Stillinger-Weber (force field) run on CdHg2S3 (P3m1) (remark: without LO-TO splitting) finished: ω_max(Γ) = 368 cm⁻¹